First-principles data

diffusion of the interstitial O along the coincidence interface of C54 TiSi2(001) with Ru(0001), matched at 1:3 surface cells, rotated by 29.9°, Ru strained by 2% and 1.4%, with a the shortest axis and c the longest
functional: DFT (r2SCAN)
remark: this method missed its lab check; an idealized interface
segregation energy from the same defect in bulk TiSi2 (negative if bound): -0.56 eV